DFT results

Ce4Mo4Al7C3 [P-1] | DFT-r2SCAN | resistivity times mean free path along worst axis 36.1 ×10⁻¹⁶ Ω m² | spin polarisation of current -34 %
hexagonal Zr4C3Sb [P63/mmc] | DFT-r2SCAN | resistivity times mean free path along worst axis 39.1 ×10⁻¹⁶ Ω m²
tetragonal Sc2Fe5GeB2 [P4/mbm] | DFT-r2SCAN | resistivity times mean free path along worst axis 25.1 ×10⁻¹⁶ Ω m² | spin polarisation of current 50 %
Ti3AgZn4 [Pmmm] | DFT-r2SCAN | resistivity times mean free path along worst axis 31.8 ×10⁻¹⁶ Ω m²
orthorhombic Ca2LaMg2 [Cmcm] | DFT-r2SCAN | resistivity times mean free path along worst axis 65.5 ×10⁻¹⁶ Ω m² | spin polarisation of current 3 %
Ba4TiIr3O12 [R-3m] | DFT-r2SCAN | resistivity times mean free path along worst axis 71.1 ×10⁻¹⁶ Ω m² | spin polarisation of current -39 %
rhombohedral MgIn12Bi7 [R-3] | r2SCAN+rVV10 | resistivity times mean free path along worst axis 30.8 ×10⁻¹⁶ Ω m²
orthorhombic Ba2Ag3Al [Fmmm] | DFT-r2SCAN | resistivity times mean free path along worst axis 37.6 ×10⁻¹⁶ Ω m² | spin polarisation of current -14 %
orthorhombic Sr2BiS4 [Pbam] | r2SCAN+rVV10 | resistivity times mean free path along worst axis 52.2 ×10⁻¹⁶ Ω m²
orthorhombic LaAuZn2 [Amm2] | DFT-r2SCAN | resistivity times mean free path along worst axis 21.4 ×10⁻¹⁶ Ω m²
La3Ni2Si4 [C2/m] | DFT-r2SCAN | resistivity times mean free path along worst axis 41.2 ×10⁻¹⁶ Ω m²
tetragonal Y5Pd2Te [I4/mcm] | DFT-r2SCAN | resistivity times mean free path along worst axis 32.9 ×10⁻¹⁶ Ω m²
hexagonal La3Ni2PdSn3 [P-62m] | DFT-r2SCAN | resistivity times mean free path along worst axis 77.0 ×10⁻¹⁶ Ω m²
Sr3Pd4In4 [Immm] | DFT-r2SCAN | resistivity times mean free path along worst axis 30.7 ×10⁻¹⁶ Ω m²
hexagonal Y6CoSb2 [P-62m] | r2SCAN+rVV10 | resistivity times mean free path along worst axis 72.2 ×10⁻¹⁶ Ω m² | spin polarisation of current 40 %
tetragonal Mg2Pd5ZnSi2 [P4/mbm] | DFT-r2SCAN | resistivity times mean free path along worst axis 18.4 ×10⁻¹⁶ Ω m²